Crystal; System; Functional; Remark; Result
Ta(NMe2)5 adsorbed on TiN(111), with a full layer of O in the places of the next N; molecularly adsorbed at 0.68 per nm²; vdW-DF2; "partly dissociated, with a bond stretched by over 18%; an idealized termination; a bond of the surface opens"; shortest interfacial N-Ti bond, adsorbate N to substrate Ti 2.08 angstrom
gas-phase ligand exchange Pt(MeCp)(CH3)3 + AlH3 → PtH(CH3)3 + AlH2(MeCp); -; r2SCAN-D4//ωB97X-D3(BJ); not checked against measurements; enthalpy change at 298 K from the separated reactants to the singlet activated complex of step 1 of 2 -9.7 kJ mol⁻¹
a single H adatom on Rh(111); -; transition-state theory on RPBE with PBEsol's prefactor; the same calculation in r2SCAN+rVV10 missed its lab check on barriers; "single-path hopping rate in the most favourable direction at 25 °C 2.6e+11 s⁻¹; single-path hopping rate in the most favourable direction at 100 °C 5.8e+11 s⁻¹"
additional H atom in a-Ti₃₇Al₂₇C₃₆; mean of the model structures; r2SCAN on a learned potential's geometries; a learned potential made the glass; mean hop length along the easiest endless path 1.5 Å